First-principles data

Ga4P2SbAs (Cm) (1 + 1 superlattice) was studied in PET-OMAD-S (machine-learned potential), where its bulk elastic modulus equals 65 GPa.
MgAuB₄ (P6/mmm) (1/1 SL) was studied in PBEsol, where its ΔE_f equals 0.25 eV per atom.
CaGeN (P4/nmm) was studied in vdW-DF3-opt1, where its cell volume per atom equals 15.6 Å³ per atom.
InHSe (P1̄) was studied in PET-OMAD-S+D3(BJ) (machine-learned potential) (remark: doubtful: it relaxed to a cell whose proportions differ from the given one's by over 8%), where its ΔE_f equals -0.26 eV per atom.
An atomically thin sheet of CaTlSCl (bilayer, parallel stacking, Tl over Ca) was studied in HSE12s (remark: doubtful), where its IP equals 7.56 eV.
BaCaZn2Bi2H2 (Pm) (1 + 1 superlattice) was studied in PET-OMAD-S+D3(BJ) (machine-learned potential), where its arithmetic mean of the Voigt and Reuss shear moduli equals 24.01 GPa, its VRH Young's modulus equals 61.55 GPa, its isotropic Poisson ratio (VRH) equals 0.282, its longitudinal wave velocity of the polycrystalline aggregate equals 3.295 km/s, its shear sound speed (polycrystalline) equals 1.816 km/s and its Debye temperature from elastic constants equals 219.2 K.
MnCoNi₂ (P4/mmm) was studied in PBEsol, where its net spin moment equals 1.12 μ_B/atom.
TiGaRuIr (R3̄m) (2/2 SL) was studied in PBEsol, where its bulk elastic modulus equals 243 GPa.